W2Cu (#194) / r²SCAN / density of states N(E) averaged over approximately EF ± 0.2 eV 0.560 states/eV per atom
AlGa3Te3Se (#8), +0.5% equibiaxial strain in (001) / r²SCAN+D3(BJ) / E_strained − E_unstrained 0.416 meV per atom / average in-plane stress (tensile positive) 0.517 GPa
In4AlP4As (#119) / MACE-MPA-0 (machine-learned potential) (remark: without LO-TO splitting) / highest-frequency Γ mode without LO–TO splitting 384 cm^-1
FePd4Ni4 (I4/mmm) / AM05 / density of states N(E) averaged over approximately EF ± 0.2 eV 1.105 states/eV per atom / near-EF spin polarization -71.84 % / maximum atom-resolved spin moment 3.094 μ_B